Calculated properties

* Ba₄Te₃ (No. 221): r2SCAN+rVV10 incompressibility 26 GPa
* Rb3NaRuBr6 (R-3c): r2SCAN+rVV10 calculated energy gap 1.83 eV
* ScSi (No. 62): r2SCAN meta-GGA net magnetic moment μ 0.00 Bohr magnetons per atom
* gamma-GeSe (No. 186): optB86b-vdW interlayer sliding barrier 1.55 meV Å⁻², sliding barrier ΔE_slide (larger value if there are two inequivalent gaps) 25.10 meV Å⁻²